Task: estimate the r2SCAN on HSE06 geometries result for a Mg–F defect pair (Mg(Si)–F(O)) in α-quartz SiO2 (charge 0, spin 1/2, about C1 symmetry, nucleus: O with 1 Si at 1.57 Å and 1 Mg at 1.82 Å, 2.97 Å from the atom with the most spin) (remark: HSE06, which gave the structure, may spread the hole too far).
Answer: ¹⁷O quadrupolar coupling constant C_Q -1.85 MHz and Voronoi atomic spin population ρ 0.098 electrons

Task: estimate the r2SCAN on HSE06 geometries result for a H–La defect pair (H(i)–La(Hf)) in monoclinic HfO2 (charge +1, spin 1/2, about C1 symmetry, nucleus: O with 1 O at 2.09 Å and 4 Hf at 2.20 to 2.47 Å, 2.09 Å from the atom with the most spin).
Answer: ¹⁷O quadrupolar coupling constant C_Q -6.51 MHz and Voronoi atomic spin population ρ 0.427 electrons

Task: estimate the r2SCAN on HSE06 geometries result for a vacancy of Al next to interstitial H in alpha-Al2O3 (R-3c) (charge 0, spin 1, about C1 symmetry, nucleus: O with 3 Al at 1.87 to 1.96 Å, 2.98 Å from the atom with the most spin) (remark: the ground state is unsure).
Answer: ¹⁷O quadrupolar coupling constant C_Q -11.1 MHz and Voronoi atomic spin population ρ 0.678 electrons